monoclinic LaAcN2 [No. 7] was studied in r²SCAN+rVV10, where its volume equals 19.9 Å³/atom. trigonal Ti2Co3Ga [No. 164] was studied in r²SCAN, where its volume equals 12.6 Å³/atom. Within GGA-PBEsol, Ti4N5 [Cmcm] is found to have a volume of 9.9 Å³/atom. triclinic PdGe7V16O48 [No. 2] was studied in r²SCAN+U, where its volume equals 10.2 Å³/atom. Within r²SCAN, cubic SrPdSi [No. 198] is found to have a volume of 23.2 Å³/atom. Within HSE, monoclinic CuSc5Hf2Ta8O32 [No. 3] is found to have a volume of 11.7 Å³/atom. Within r²SCAN, Ca3MgGa8O16 [Pm] is found to have a volume of 10.1 Å³/atom. Sr4CuSbTe3 [P63/mmc] was studied in r²SCAN+rVV10, where its volume equals 33.0 Å³/atom. Within r²SCAN, Na2Ba3Ca5B6N12 [P2/m] is found to have a volume of 14.9 Å³/atom. Within r²SCAN, cubic Ni7Pt [No. 225] is found to have a volume of 11.3 Å³/atom. Within r²SCAN, SrSnTe2 [R-3m] is found to have a volume of 35.5 Å³/atom. Ti2VO5 [C2/c] was studied in r²SCAN+U, where its volume equals 10.7 Å³/atom. Ba2GeSe3 [P31] was studied in r²SCAN, where its volume equals 34.2 Å³/atom. Within HSE, Na3AgMg4(PO4)4·4H2O [P1] is found to have a volume of 10.8 Å³/atom. Within r²SCAN, ThZnAsN [P4/nmm] is found to have a volume of 18.9 Å³/atom. Within r²SCAN, Cu3Au-type Mg3In is found to have a volume of 22.2 Å³/atom. cubic Ba4Co3IO12 [No. 204] was studied in r²SCAN+U, where its volume equals 13.5 Å³/atom. Within PBE0, LiBa7Ca8(O2)16 [P1] is found to have a volume of 14.7 Å³/atom. Within r²SCAN, hexagonal NbRe2N2 [No. 194] is found to have a volume of 11.2 Å³/atom. Within r²SCAN+rVV10, Ba12Ga3O4 [Im-3] is found to have a volume of 33.4 Å³/atom. Within HSE, monoclinic Cs8NiPt3As8 [No. 12] is found to have a volume of 34.3 Å³/atom. Within r²SCAN, HoOF [Pnma] is found to have a volume of 12.0 Å³/atom. Sc2CoNi2Si [C2/m] was studied in r²SCAN, where its volume equals 13.5 Å³/atom. orthorhombic Hf8Ge4Si6SbTe [No. 38] was studied in r²SCAN, where its volume equals 18.1 Å³/atom. monoclinic NdCu2O4 [No. 15] was studied in r²SCAN, where its volume equals 11.6 Å³/atom. orthorhombic Mg2In2O5 [No. 55] was studied in r²SCAN, where its volume equals 11.0 Å³/atom. orthorhombic Ti2GeSi3 [No. 38] was studied in r²SCAN, where its volume equals 14.6 Å³/atom. Within r²SCAN+rVV10, CaSc3Mg2 [P-6m2] is found to have a volume of 26.5 Å³/atom. tetragonal BaGa2Si4Te12 [No. 97] was studied in GGA-PBEsol, where its volume equals 34.2 Å³/atom. Within r²SCAN+rVV10, rhombohedral ScMgB3 [No. 166] is found to have a volume of 11.1 Å³/atom. Ni7Ga16CrS32 [C2/m] was studied in r²SCAN+rVV10, where its volume equals 19.5 Å³/atom. triclinic Sc23Ga7Sn2O48 [No. 1] was studied in HSE, where its volume equals 11.6 Å³/atom.